When MnIrCoAl [P42/mmc, No. 131] is calculated with HSE06 (remark: doubtful: it includes the strain energy of another functional's geometry), the relative energy E_rel (reference: F-43m ordering) is 28.98 meV atom⁻¹.
When TiMnIrRu [P4/nmm, No. 129] is calculated with HSE03 (remark: doubtful: it includes the strain energy of another functional's geometry), the relative energy E_rel (reference: F-43m ordering) is -20.76 meV atom⁻¹.
We ran PBEsol on RuFeCoGa [P-42m, No. 111] and found that its relative energy E_rel (reference: F-43m ordering) is -8.016 meV atom⁻¹, its Poisson's ratio (Voigt–Reuss–Hill average) is 0.311, its longitudinal sound speed in the polycrystalline material is 6.050 km s⁻¹, its shear sound speed (polycrystalline) is 3.170 km s⁻¹ and its elastic Debye temperature θD is 458.9 K.
We ran MACE-MPA-0 (machine-learned potential) on MgScRhPt [P42/mmc, No. 131] and found that its relative energy E_rel (reference: F-43m ordering) is 15.81 meV atom⁻¹.
When ZrAuIn [P42/mmc] is calculated with SCAN (remark: doubtful: it includes the strain energy of another functional's geometry), the relative energy E_rel (reference: F-43m ordering) is 333.0 meV atom⁻¹.
We ran r2SCAN on NaSrHfNbO6 [P4/nmm] and found that its relative energy E_rel (reference: F-43m ordering) is 20.74 meV atom⁻¹.
When MgMnCoPt [P-43m, No. 215] is calculated with HSE06 (remark: doubtful: it includes the strain energy of another functional's geometry), the relative energy E_rel (reference: F-43m ordering) is 56.65 meV atom⁻¹.
When LiNbIrAl [P-43m, No. 215] is calculated with LDA (remark: doubtful: it includes the strain energy of another functional's geometry), the relative energy E_rel (reference: F-43m ordering) is 312.0 meV atom⁻¹.
We ran LAK on VCoGe [P4/nmm] (remark: doubtful: it includes the strain energy of another functional's geometry) and found that its relative energy E_rel (reference: F-43m ordering) is 387.3 meV atom⁻¹.
We ran HSE06 on HfPdAgAl [P-43m, No. 215] (remark: doubtful: it includes the strain energy of another functional's geometry) and found that its relative energy E_rel (reference: F-43m ordering) is -4.217 meV atom⁻¹.
When CaHF (calcium hydride fluoride) [P4/nmm, No. 129] is calculated with WC (remark: doubtful: it includes the strain energy of another functional's geometry), the relative energy E_rel (reference: F-43m ordering) is -6.432 meV atom⁻¹.
We ran HSE06 on AgSnBi [P-43m, No. 215] (remark: doubtful: it includes the strain energy of another functional's geometry) and found that its relative energy E_rel (reference: F-43m ordering) is 0.836 meV atom⁻¹.
When MnRhCoAl [P42/mmc, No. 131] is calculated with HSE06 (remark: doubtful: it includes the strain energy of another functional's geometry), the relative energy E_rel (reference: F-43m ordering) is 29.61 meV atom⁻¹.
We ran HSE06+SOC on KNaMnH6 [P42/mmc, No. 131] (remark: doubtful: it includes the strain energy of another functional's geometry) and found that its relative energy E_rel (reference: F-43m ordering) is 0.643 meV atom⁻¹.
We ran MACE-MPA-0 (machine-learned potential) on VFeCoGa [P42/mmc, No. 131] and found that its relative energy E_rel (reference: F-43m ordering) is -33.15 meV atom⁻¹.
When TaNbWMo [P4222, No. 93] is calculated with TM (remark: doubtful: it includes the strain energy of another functional's geometry), the relative energy E_rel (reference: F-43m ordering) is -1.552 meV atom⁻¹.